formula & symmetry & case & functional & remark & hole capture barrier E$_b$ (classical, CCD, initial charge state q = -1) [eV] & Marcus barrier height for hole trapping at the defect with charge -1 [eV] \\
\hline
monoclinic HfO2 & P21/c & interstitial C, net spin 0 μB at charge 0 and 1 μB at charge -1, in a metastable form at charge -1 & HISS & a lower electronic state was found; one charge is never the lowest (negative U); the host also self-traps holes; such barriers missed their lab check, and real ones can be far lower & 1.57 & 1.23 \\